Mn4GeSe2 (space group No. 139) was studied in r²SCAN, where its mass density equals 4.92 g/cm3, its energy relative to competing phases equals 46 meV atom⁻¹ and its atomization energy per atom equals 3.69 eV per atom.
Within r²SCAN, Li2Mn2GeO5 (space group No. 4) is found to have a mass density of 3.98 g/cm3, an energy relative to competing phases of 25 meV atom⁻¹ and an atomization energy per atom of 4.81 eV per atom.